Au5In2Al (Cm) | r2SCAN | average QTAIM charge of Au -0.70 e | average QTAIM charge of In 0.77 e | average QTAIM charge of Al 1.95 e
La4Ir2Ag5 (P2/m) | r2SCAN | average QTAIM charge of La 1.45 e | average QTAIM charge of Ir -1.44 e | average QTAIM charge of Ag -0.58 e
Ni2PdCu3 (R-3m) | r2SCAN | average QTAIM charge of Ni 0.03 e | average QTAIM charge of Pd -0.39 e | average QTAIM charge of Cu 0.11 e
NbMo3 (P4/mmm) | r2SCAN | average QTAIM charge of Nb 0.66 e | average QTAIM charge of Mo -0.22 e
C16H8Fe3N2O9S2 (P-1) | r2SCAN+rVV10 | average QTAIM charge of N -1.34 e | average QTAIM charge of H 0.17 e | average QTAIM charge of Fe 0.83 e | average QTAIM charge of C 0.67 e | average QTAIM charge of O -1.19 e | average QTAIM charge of S -0.60 e
C6H4BrClO (P21/c) | r2SCAN+rVV10 | average QTAIM charge of C 0.09 e | average QTAIM charge of H 0.23 e | average QTAIM charge of O -1.22 e | average QTAIM charge of Br -0.03 e | average QTAIM charge of Cl -0.23 e
AgHf4S8 (F-43m) | r2SCAN | average QTAIM charge of Ag 0.50 e | average QTAIM charge of Hf 2.20 e | average QTAIM charge of S -1.16 e
Sr2LaPtO6 (Fm-3m) | r2SCAN | average QTAIM charge of Sr 1.66 e | average QTAIM charge of La 2.04 e | average QTAIM charge of Pt 1.87 e | average QTAIM charge of O -1.21 e